Relaxed structures from a DFT study of the reaction SiH4* → SiH3* + H* on Si-terminated tetragonal WSi2(112) precovered with 6.4 Br per nm²

They can include metastable forms and reference structures, such as a clean host or a free molecule. Learned potentials proposed many of the starting structures, and made any amorphous part.

A slab (Br8Si60W24), relaxed in rev-vdW-DF2 with the first 48 atoms held:
92
Lattice="12.8777 0 0 -3.2607 9.6582 0 0 0 25" pbc="T T F"
Si 3.079 3.092 6
Si 9.518 3.092 6
Si -0.154 6.311 6
Si 6.285 6.311 6
Si 3.051 9.531 6
Si 9.49 9.531 6
Si 5.51 2.3 6.67
Si 11.949 2.3 6.67
Si 2.276 5.519 6.67
Si 8.715 5.519 6.67
Si -0.957 8.739 6.67
Si 5.482 8.739 6.67
W 1.479 1.485 7.322
W 7.918 1.485 7.322
W 4.685 4.705 7.322
W 11.124 4.705 7.322
W 1.451 7.924 7.322
W 7.89 7.924 7.322
Si 3.887 0.671 7.973
Si 10.326 0.671 7.973
Si 0.654 3.89 7.973
Si 7.093 3.89 7.973
Si 3.86 7.109 7.973
Si 10.299 7.109 7.973
Si 3.085 3.098 8.643
Si 9.524 3.098 8.643
Si -0.148 6.317 8.643
Si 6.29 6.317 8.643
Si 3.057 9.537 8.643
Si 9.496 9.537 8.643
W 5.493 2.283 9.294
W 11.932 2.283 9.294
W 2.26 5.503 9.294
W 8.699 5.503 9.294
W -0.973 8.722 9.294
W 5.465 8.722 9.294
Si 1.462 1.468 9.946
Si 7.901 1.468 9.946
Si 4.668 4.688 9.946
Si 11.107 4.688 9.946
Si 1.435 7.907 9.946
Si 7.874 7.907 9.946
Si 3.893 0.676 10.616
Si 10.332 0.676 10.616
Si 0.66 3.896 10.616
Si 7.099 3.896 10.616
Si 3.866 7.115 10.616
Si 10.304 7.115 10.616
W 9.51 3.1 11.239
W 3.081 3.1 11.255
W -0.167 6.322 11.275
W 6.292 6.315 11.28
W 3.071 9.524 11.318
W 9.491 9.508 11.282
Si 5.507 2.307 11.883
Si 11.904 2.318 11.904
Si 2.286 5.527 11.869
Si 8.674 5.531 11.882
Si -0.962 8.723 11.88
Si 5.474 8.727 12.004
Si 7.949 7.865 12.639
Si 1.444 1.465 12.732
Si 7.98 1.53 12.674
Si 11.195 4.645 12.668
Si 4.654 4.69 12.698
Si 1.438 7.909 12.79
W 3.854 0.707 13.115
W 0.696 3.908 13.136
W 10.393 0.699 13.174
W 7.08 3.92 13.169
W 3.867 7.047 13.168
W 10.368 7.152 13.25
Si 6.16 0.274 13.845
Si 3.023 3.036 13.847
Si 6.225 6.225 13.931
Si -0.11 6.261 13.866
Si 9.514 9.501 13.864
Si 9.281 4.813 14.101
Si -0.547 2.16 14.512
Si 9.236 2.501 14.549
Si 2.35 5.456 14.485
Si -0.721 8.733 14.496
Si 5.331 2.616 14.552
Si 6.663 8.482 14.71
Br 3.675 8.484 15.498
Br 9.802 6.304 15.833
Br 2.275 5.402 16.75
Br -0.382 2.109 16.763
Br 8.754 2.333 16.751
Br 5.083 2.489 16.797
Br -0.675 8.726 16.757
Br 7.003 8.314 16.937
